Computed values

| Formula | Symmetry | Theory | Enthalpy of formation [eV per atom] |
|---|---|---|---|
| KAgSO4 | P31c | r²SCAN | -1.5 |
| CaO8TeTi2 | C2/m, No. 12 | r²SCAN | -2.6 |
| AuGaMg | Pnma, No. 62 | r²SCAN | -0.4 |
| AgCaO6Se2 | C2/c, No. 15 | r²SCAN | -1.3 |
| Pt6SnTa | P4/mmm, No. 123 | r²SCAN | -0.6 |
| MnS5Sr2Y | Cmc2_1, No. 36 | r²SCAN | -2.0 |
| Cl6HMnRb2 | I4/mmm, No. 139 | r2SCAN+U+rVV10 | -1.6 |
| Cu3EuFe4O12 | Im-3, No. 204 | r2SCAN+U | -1.5 |
| Al7Rh5Sc6 | P6_3/mcm, No. 193 | r²SCAN | -1.0 |
| EuN3Np | Imma, No. 74 | r²SCAN | -1.2 |
| Al3Hf2W | R-3m, No. 166 | r²SCAN | -0.4 |
| ScAg4Sn | P6/mmm | r²SCAN | -0.1 |
| C22H12N2 | P2_1/c, No. 14 | r2SCAN+rVV10 | 0.2 |
| AgAs2CuSr2 | P-6m2, No. 187 | r²SCAN | -0.9 |
| Rh6GaAl5 | Cmmm | r²SCAN | -1.1 |
| Rb2TiAt6 | Fm-3m | r2SCAN+rVV10 | -1.0 |
| Ca2In2S5 | P-3m1 | r2SCAN+rVV10 | -1.5 |
| AuCa2P | Amm2, No. 38 | r²SCAN | -1.1 |
| SnSb | I4mm | r2SCAN+rVV10 | 0.0 |
| O8Se3Zn2 | C2/c, No. 15 | r²SCAN | -1.1 |
| Ni2SbSn | P-6m2, No. 187 | r²SCAN | -0.3 |
| BaSrSb4 | Pm | r2SCAN+rVV10 | -0.9 |
| La3Pd4Ge2 | C2/m | r²SCAN | -0.9 |
| Ag4GaZn4 | I4/mmm, No. 139 | r²SCAN | 0.0 |